HSE06 at r²SCAN's lattice run on wurtzite AlN [P63mc, #186], scandium–nitrogen defect pair (Sc_Al–N_i), Cs geometry, charge q = -3 finished: mean distance from N to 3 Al neighbours (for the defect's N, 72-site cell, one k-point) = 1.945 Å